Computed values

Crystal; Symmetry; Functional; E_mix (ref. NaCaP and NaCaAs, both F4̄3m) [meV atom⁻¹]
As3 Ca4 Na4 P1; P4̄3m; optB86b-vdW; 1.545